{"formula": "methylated a-SiO₂ slab modeling SiOCH, bearing 2.8 Si-CH₃ groups and 1.4 OH groups per nm²", "case": "reaction C-H* + RuO4 → C-(RuO4·H)* at a full inhibitor layer of octylphosphonic acid (bound by OctPO3H2 + OH* → PC8H18O3* + H2O; 0.7 per nm²), 1.45 nm² periodic slab, gas held at 10 Pa", "xc": "transition-state theory on rev-vdW-DF2//r²SCAN+rVV10", "remark": "not checked against measurements; an unconfirmed saddle; one patch of a glass that a learned potential made; the slab may have a lower form; with estimated vibrations", "log10 of the net rate per site in s⁻¹ at 150 °C, ignoring competing reactions": -9.4, "log10 of the net rate per site in s⁻¹ at 250 °C, ignoring competing reactions": -7.7, "log10 of the net rate per site in s⁻¹ at 350 °C, ignoring competing reactions": -8.0}